ordered Cd0.5Zn0.5O (R3m, rhombohedral) / PBEsol / formation energy per atom -1.20 eV/atom
PbGeP2 (I-42d, tetragonal) / PBEsol / formation energy per atom 0.11 eV/atom
BaSrHf2O6 (Fm-3m) / rSCAN (remark: doubtful: it includes the strain energy of another functional's geometry) / formation energy per atom -3.72 eV/atom
VWS4 (Cm) / optB88-vdW / formation energy per atom -1.11 eV/atom
Zr3Si (P42/n) / BLYP (remark: doubtful: it includes the strain energy of another functional's geometry) / formation energy per atom -0.46 eV/atom [experiment: formation enthalpy -52 kcal/mol, or -0.564 eV/atom (single crystal, 298.15 K)]
ordered Sn0.5Si0.5O2 (Pc, monoclinic) / MACE-MPA-0 (machine-learned potential) / formation energy per atom -2.22 eV/atom
Na6Li2Fe5O10 (Cm) / PBE+U / formation energy per atom -1.64 eV/atom
Cd5PbS2Se4 (Cm, monoclinic) / r²SCAN+rVV10 (remark: doubtful: it includes the strain energy of another functional's geometry) / formation energy per atom -0.67 eV/atom
ErNbO4 (I-4m2) / r2SCAN (remark: doubtful: it includes the strain energy of another functional's geometry) / formation energy per atom -3.18 eV/atom
Ag3Au (P-6m2, hexagonal) / WC / formation energy per atom -0.02 eV/atom
TiAl2BaO6 (P21/m, monoclinic) / MACE-MPA-0 (machine-learned potential) / formation energy per atom -2.90 eV/atom
LuAlO3 (Cm) / PBE / formation energy per atom -3.20 eV/atom